Computed values

[DFT (r2SCAN)] Al3Fe2Mn, (101)-oriented film, about 8 Å thick ({310} on the underlying cubic axes), with Ga for the outermost Al (remark: doubtful: the cell isn't fully relaxed): density of states within about 0.2 eV of the Fermi energy = 0.568 states/eV per atom, spin polarization around the Fermi energy = -39.25 %, largest local magnetic moment (spin contribution) = 3.559 Bohr magnetons
[DFT (r2SCAN)] orthorhombic ordered GaP0.25As0.75 (space group Amm2, No. 38), P_Ga^0 (next to 2 As and 2 P), 32-atom cell: mean outward displacement of first-shell atoms from the defect site = 0.060 Å, largest displacement of a host atom = 0.088 Å
[hybrid DFT (HSE06)] monoclinic CoNiSnY2 (space group Pm, No. 6): calculated electronic band gap = 0.0 eV
[AM05] tetragonal ordered CaTa0.5Nb1.5Ru3 (space group I4mm, No. 107): density of states within about 0.4 eV of the Fermi energy = 0.635 states/eV per atom
[LAK] monoclinic ordered In0.6Ga0.4P (space group Cm, No. 8), Al_In (site 1 of 3), 1 in 9 (remark: doubtful: it includes the strain energy of another functional's geometry): substitutional energy = -0.6 eV
[PET-OMat-S (machine-learned potential)] trigonal CuGa3Ge (space group P3_121, No. 152): E_form = 0.0 eV atom⁻¹
[HISS] trigonal ordered PtS0.2SeTe0.8 (space group P3m1, No. 156), P_Se (site 2 of 5), 1 in 15: density of states within about 0.4 eV of the Fermi energy = 0.172 states/eV per atom
[DFT (r2SCAN)] monoclinic zinc tantalate (space group C2/m, No. 12): density ρ = 7.864 g/cc, nearest-neighbor distance averaged over all atoms = 1.877 Å, unit-cell parameter a = 9.833 Å, b lattice parameter = 3.785 Å, c = 6.516 Å, ∠(a, c) of the conventional cell = 114.3 degrees
[DFT (r2SCAN)] monoclinic In4Ni3(110) surface (space group C2/m, No. 12), 7.8 Å film (remark: doubtful): density of states within about 0.2 eV of the Fermi energy = 0.670 states/eV per atom
[SG4] trigonal Cs2FeH6Mg (space group P-3m1, No. 164): me* = 1.03 m_0
[PET-MAD-S 1.6 (machine-learned potential)] tetragonal CuIn4Pd15 (space group P4/mmm, No. 123), V_In^0 (site 2 of 2), 40-atom cell, from the pure elements: E_f = 3.4 eV
[rev-vdW-DF2] monoclinic FO3SeY(010) surface (space group P2_1/m, No. 11), 14.0 Å film (remark: doubtful: it includes the strain energy of another functional's geometry): surface energy per unit area = 0.5 J m-2
[DFT (r2SCAN)] Ga3Al2N3As2 (space group R3m), Sn substituting for As (next to 4 Ga), 12.5% Sn (remark: doubtful): density of states within about 0.4 eV of the Fermi energy = 0.124 states/eV per atom
[r2SCAN+D3(BJ)] trigonal scandium(III) sulfide (space group P-3m1, No. 164): directionally averaged hole effective mass (harmonic mean) = 0.878 m_0
[DFT-PBEsol] tetragonal ordered Hf0.4Zr0.6N (space group I4/mmm, No. 139), V_N^0 (next to 1 Hf and 5 Zr), 50-atom cell, from the pure elements: E_f = 3.4 eV
[DFT (r2SCAN)] monoclinic B4Co3Fe5 (space group Cm, No. 8): density of states within about 0.4 eV of the Fermi energy = 0.520 states/eV per atom, spin polarization around the Fermi energy = -52.32 %, largest local magnetic moment (spin contribution) = 2.667 Bohr magnetons
[HSE12] Sr2PtNi3Ge4 (space group P-4m2), neutral Ge vacancy (site 1 of 3), 30-atom cell: density of states within about 0.4 eV of the Fermi energy = 0.425 states/eV per atom
[DFT-PBEsol] monoclinic ordered HgS0.2Se0.2Te0.6 (space group Cm, No. 8), Cl_Te (site 3 of 3), 1 in 9: substitutional energy = -0.4 eV
[WC] trigonal Co4CuRu2 (space group P3m1, No. 156), Ag_Ru (site 2 of 4), 25% Ag: density of states within about 0.4 eV of the Fermi energy = 1.051 states/eV per atom, spin polarization around the Fermi energy = -27.70 %, total spin magnetic moment of the cell = 12.25 Bohr magnetons, largest local magnetic moment (spin contribution) = 1.738 Bohr magnetons
[MS0] Hf3Zr2VN6 (space group P4mm), neutral Hf vacancy (site 3 of 3), 48-atom cell, from the pure elements (remark: not the ground state; doubtful: it includes the strain energy of another functional's geometry): E_f = 3.7 eV
[DFT (r2SCAN)] orthorhombic CrV5(100) surface (space group Cmmm, No. 65), 8.3 Å film: surface energy per unit area = 2.8 J m-2
[hybrid DFT (HSE06)] orthorhombic Fe5RuSi3Ti3 (space group Imm2, No. 44) (remark: doubtful: it includes the strain energy of another functional's geometry): energy relative to the composition-weighted average of TiFe2Si and TiRu2Si in their Fm-3m forms = 20.38 meV/atom
[DFT (r2SCAN)] orthorhombic AlInLa (space group Pnma, No. 62), V_Al^0, 24-atom cell: density of states within about 0.4 eV of the Fermi energy = 0.674 states/eV per atom
[SevenNet-l3i5 (machine-learned potential)] trigonal Mg5O6Zn (space group P-3m1, No. 164), V_Mg^0 (site 2 of 3), 48-atom cell, from the pure elements: E_f = 7.3 eV
[SCAN] rhombohedral ordered Cd0.5Hg0.5S(11-20) surface (space group R3m, No. 160), 8.3 Å film: calculated electronic band gap = 1.4 eV
[r2SCAN+SOC] orthorhombic Au2CaGa4Y (space group Amm2, No. 38), Zr_Ca, 1 in 4: density of states within about 0.4 eV of the Fermi energy = 0.294 states/eV per atom
[r2SCAN+D3(BJ)] monoclinic GaInSe3 (space group C2/m, No. 12), ultrathin sheet, 2 layers: ionization potential = 6.3 eV
[DFT-PBEsol] Cu2SnTe3 (space group Imm2), Pb substituting for Cu, 1 in 10 (remark: doubtful: it relaxed to a cell whose proportions differ from the given one's by over 8%): substitutional energy = 0.7 eV
[OFR2] monoclinic ordered Ta0.5Nb2.5Te4 (space group Pm, No. 6) (remark: doubtful: it includes the strain energy of another functional's geometry): energy relative to the composition-weighted average of Nb3Te4 and Ta3Te4 in their P63/m forms = -0.942 meV/atom
[HSE06@PBE] tetragonal cesium perrhenate(001) surface (space group I4_1/amd, No. 141), 14.7 Å film: calculated electronic band gap = 5.8 eV
[vdW-DF-cx] triclinic Au3Cu7 (space group P-1, No. 2): density of states within about 0.4 eV of the Fermi energy = 0.281 states/eV per atom
[hybrid DFT (HSE06)] CoFe5Ni4, (110)-oriented film, about 8 Å thick ({310} on the underlying tetragonal axes), with Mn for the outermost Fe: calculated electronic band gap = 0.0 eV